Calculated properties

rhombohedral AlSb(BO$_3$)$_2$ (space group R$\bar{3}$) by a symmetry test for piezoelectricity => maximum energy harvesting figure of merit e$_{31}$,f²/ε 0.0 GPa, hydrostatic piezoelectric charge coefficient 0.0 pC/N, max. piezoelectric shear coefficient d$_{shear}$ 0.0 pC/N, maximum thickness-shear electromechanical coupling coefficient k² 0.0 %
cubic MgMo$_2$O$_4$ (space group Fd$\bar{3}$m) by a symmetry test for piezoelectricity => maximum energy harvesting figure of merit e$_{31}$,f²/ε 0.0 GPa, hydrostatic piezoelectric charge coefficient 0.0 pC/N, max. piezoelectric shear coefficient d$_{shear}$ 0.0 pC/N, maximum thickness-shear electromechanical coupling coefficient k² 0.0 %
InCrTeO6 (space group P-31c) by a symmetry test for piezoelectricity => maximum energy harvesting figure of merit e$_{31}$,f²/ε 0.0 GPa, hydrostatic piezoelectric charge coefficient 0.0 pC/N, max. piezoelectric shear coefficient d$_{shear}$ 0.0 pC/N, maximum thickness-shear electromechanical coupling coefficient k² 0.0 %